MACE-MPA-0 (machine-learned potential) predicts that tetragonal Be3CoMnZn3 (P-4m2, No. 115) has a min. optical phonon freq. at Γ (imag. as negative) of 119.1 cm-1.
GGA-PBE predicts that rhombohedral ordered AlP0.4As0.6 (R3m, No. 160) (under biaxial strain of +1% in the (0001) plane) has an out-of-plane strain ε⊥ for the (0001) orientation of -0.481 %.